Simulation summary

Co13Ni16 (space group I-43m); r2SCAN; maximum atomic magnetic moment μ_max: 2.03 Bohr magnetons; μ_0M: 1.31 T; spin polarization ratio at the Fermi energy (absolute value): 69 %; energy of the lowest non-ferromagnetic order relative to the ferromagnetic state: 36 meV per magnetic atom
HoCuSeS (space group P3m1); HSE06 (remark: 4f levels left out); calculated min. direct gap: 2.79 eV
monoclinic LiNb₅O₈ (space group P2₁/c, no. 14), neutral oxygen vacancy, O-rich; r2SCAN; formation energy: 5.24 eV
stannite Ag₂ZnSnS₄; HSE06 with spin-orbit coupling where it matters, averaged at 300 K, over all directions; average effective mass of holes with the HSE06 hybrid functional: 0.93 m_e
Li2CdSnTe4 (space group I-4), (101) surface; r2SCAN+rVV10 (remark: may be polar); E_surf: 0.42 J m⁻²
monoclinic Sr₂CeMnO₆ (space group P2₁/c, no. 14), start: r²SCAN; spin-polarised G₀W₀@r2SCAN; energy of the lowest unoccupied d state above the CBM (G0W0 from r2SCAN): 0.00 eV
tetragonal Mn₅In₂Si(114) surface (space group I4/mmm, no. 139), slab: large; r2SCAN; energy of hydrogen adsorption with the regularized-restored SCAN (r²SCAN) functional: -0.82 eV; energy of nitrogen adsorption with the regularized-restored SCAN (r²SCAN) functional: -1.13 eV; r2SCAN-calculated ΔΔE_ads(H − N): 0.31 eV
B2 TiCo (space group Pm-3m, no. 221); r2SCAN+rVV10; calculated E_g: 0.00 eV; vs experiment: band gap = 0 eV (a metal, no gap)
ABW-type CsFeSiO₄; r2SCAN+U; shear modulus of elasticity: 20 GPa; Young's modulus of elasticity: 53 GPa
rhombohedral CsCeS₂(10-14) surface (space group R-3m, no. 166); r2SCAN; ionisation energy: 2.73 eV
triclinic RbCdGeAs₂ (space group P-1, no. 2); r2SCAN+rVV10; total magnetic moment per atom: 0.00 Bohr magnetons per atom
Bi7TiV8O32 (space group P1); r2SCAN; enthalpy of formation: -2.17 eV per atom